Calculated properties

A sheet of GeSb2S4 (+2.4% uniaxial strain in its plane, at right angles to a shortest lattice vector) was studied in rev-vdW-DF2, where its mean distance to the nearest neighbour equals 2.652 Å, its height between the outermost atoms equals 9.961 Å, its shortest distance from S to its first shell of neighbours equals 2.502 Å, its longest distance from S to its first shell of neighbours equals 2.899 Å and its transverse strain in the plane equals -0.662 %.
Within r²SCAN, triclinic CdNiCr$_2$O$_6$ in P1, no. 1 is found to have a largest spin moment on one atom of 2.270 μB.